LaCo4B [P6/mmm], compare: mixture / RPBE / RPBE equilibrium volume: 13.35 Å^3/atom / ΔEf (RPBE): -0.184 eV atom⁻¹ / maximum local magnetic moment (RPBE): 1.71 μ_B
Mn6CuGaN2 [Amm2, #38] / r2SCAN / bulk modulus: 99 GPa
BaFe2S4 [Fddd, #70] / r2SCAN / cell volume per atom: 25.0 Å^3/atom
TiSi3 [I4/mmm, #139] / r2SCAN / formation energy per atom: -0.04 eV atom⁻¹
ordered Ga0.2Al0.8N [I-4, #82] / r2SCAN / net magnetization: 0.00 μB/atom
Co2Al2Si [Pbcn], no spin / r2SCAN / formation energy per atom: -0.31 eV atom⁻¹
HgNi4O5 [R-3m, #166] / r2SCAN+U / formation energy per atom: -1.06 eV atom⁻¹
CrVF8 [P21/c, #14] / r2SCAN+U / cell volume per atom: 13.5 Å^3/atom